DFT results

According to DFT-r2SCAN, monoclinic Sc4FeAu (space group C2/c, no. 15) has a sizes of spin moments (with spin-orbit coupling, Sc) of 0.32 μB and a sizes of spin moments (with spin-orbit coupling, Fe) of 1.75 μB.
According to DFT-r2SCAN, tetragonal CrFe2Ir (space group I4/mmm, no. 139) has a states at Fermi level with spin-orbit coupling of 0.82 per eV per atom and a cohesive energy with spin-orbit coupling of 4.85 eV/atom.
At the DFT-r2SCAN level, LaMg4Pt2 (space group P42/mnm) shows a states at Fermi level with spin-orbit coupling of 0.49 per eV per atom and a cohesive energy with spin-orbit coupling of 3.73 eV/atom.
At the r²SCAN + SOC level, rhombohedral CaPbIn2O6 (space group R3, no. 146) shows a r2SCAN gap with the coupling of 1.53 eV.
According to r²SCAN+rVV10, orthorhombic Cs2Pt3US6 (space group Fmmm, no. 69) has an elastic constant (C44) of 19.9 GPa, an elastic constant (C55) of 11.2 GPa and an elastic constant (C66) of 15.6 GPa.
According to DFT-r2SCAN, cubic Ga17Al12 (space group I-43m, no. 217) has a formation energy of 0.11 eV/atom.
According to DFT-r2SCAN, orthorhombic Mn2Fe3Ga3 (space group Pmmm, no. 47) has an electrons per atom (filled shells, Ga 4p) of 2.6 and a band centre from the Fermi level (filled shells, Ga 4p) of -4.10 eV.
At the r²SCAN+U level, monoclinic TlPuCl5 (space group C2/c, no. 15) shows a calculated band gap of 1.36 eV.
According to r²SCAN+rVV10, tetragonal SrCuTe2Se4 (space group I-42m, no. 121) has a states at Fermi level with spin-orbit coupling of 0.38 per eV per atom.
According to DFT-r2SCAN, rhombohedral Ca2Pd3As (space group R-3m, no. 166) has a states at the Fermi level of 0.40 per eV per atom.
At the r²SCAN+rVV10 level, monoclinic Y6AgTe3Se2 (space group C2/m, no. 12) shows a states at Fermi level with spin-orbit coupling of 0.40 per eV per atom.
According to DFT-r2SCAN, Ta4VGe3 (space group I4/mcm) has an electrons per atom (filled shells, Ge 4p) of 3.0 and a band centre from the Fermi level (filled shells, Ge 4p) of -4.17 eV.
At the DFT-r2SCAN level, MgAu3Al (space group Pmmm) shows a states at the Fermi level of 0.27 per eV per atom.
At the DFT-r2SCAN level, orthorhombic SrUS3 (space group Pnma, no. 62) shows a field gradient Vzz (Sr) of 4.44 ×10²¹ V/m², a field gradient's asymmetry (Sr) of 0.83, a quadrupole coupling size (Sr) of 32.7 MHz and a highest NQR line (Sr) of 5.13 MHz.
According to r²SCAN+rVV10, orthorhombic CaYAgTe3 (space group Pnma, no. 62) has a bulk over shear modulus of 2.09, a longitudinal sound speed of 3.40 km/s, a transverse sound speed of 1.84 km/s, a mean sound speed of 2.05 km/s, a Debye temperature of 197 K and a minimum lattice thermal conductivity of 0.41 W/(m K).
At the r²SCAN+U level, triclinic RaFe2F7 (space group P-1, no. 2) shows an other spins edge below the valence band top of 1.76 eV and an other spins edge above the conduction band bottom of 2.97 eV.